Simulation summary

monazite-type SrSeO₄, (010) face by r2SCAN -> surface energy γ 0.4 J m⁻²